| Crystal | Symmetry | Functional | Result |
|---|---|---|---|
| NbPd5 | Cmmm | r²SCAN | mean atomic volume 15 Å^3/atom |
| tetragonal AgCu2Se4Te | I-42m | r2SCAN+rVV10 | Ag 4d projected DOS at the Fermi level (states/eV per Ag atom) 0.17; Cu 3d projected DOS at the Fermi level (states/eV per Cu atom) 0.46; Te 5s projected DOS at the Fermi level (states/eV per Te atom) 0.31; Te 5p projected DOS at the Fermi level (states/eV per Te atom) 0.087; Se 4p projected DOS at the Fermi level (states/eV per Se atom) 0.84 |
| monoclinic KS3SbZn | P21/m | r2SCAN+rVV10 | mean atomic volume 26 Å^3/atom |
| monoclinic C13H10N2O4 | Pc | r2SCAN+rVV10 | 2p orbital population per N atom (occupied states) 2.7; centre of gravity of the occupied N 2p states with respect to the top of the valence band -7.08 eV |